1. Fe5Pt6Ni [Cmmm], neutral Fe vacancy (site 1 of 3), 36-atom cell, from the pure elements: DFT-r2SCAN formation energy E_f 1.8 eV
2. CsHgBrI₂ [P2₁/m, no. 11], (001) facet, 8.2 Å thick film: HISS E_vac − E_CBM 3.0 eV